DFT results

Calculations on polar orthorhombic (Pca21) ZrO2 with Sc on 12.5% of the cation sites and compensating vacancies on 3.12% of the O sites ((111) film at 0% biaxial strain, one quasi-random Zr28Sc4O62 cell, uniform polarization reversal through the tetragonal structure) with r2SCAN+rVV10 (remark: not checked against measurements; the polar phase is strongly distorted) yield an energy barrier for polarization reversal of 10.5 meV per formula unit, an E_reversed − E_initial (dopants fixed in place) of 6.0 meV per formula unit, a ½ΔP on switching, c-axis component of 39.4 μC cm⁻² and an out-of-plane spontaneous polarization of 22.9 μC cm⁻².
With harmonic transition-state theory on r2SCAN+rVV10//rev-vdW-DF2, we obtain for Co(CO)3(NO)* → Co(CO)2(NO)* + CO* on the (100) face of CoSi, Co/Si-terminated, with 4.3 I nm⁻² preadsorbed (1.17 nm² surface supercell) (remark: the same calculation in rev-vdW-DF2 missed its lab check on clean surfaces' barriers; the surface itself rearranges; an adsorbed state may be short-lived; the barrier may be far too high, as the top wasn't joined to the reactant; no saddle, as the path falls straight to the products; the slab's lower magnetic state isn't used; may be too fast, as any rise to the separated fragments isn't counted) a log10(kf/s⁻¹) at 200 °C of 4.3, a log10(kf/s⁻¹) at 300 °C of 5.7 and a log10(kf/s⁻¹) at 400 °C of 6.7.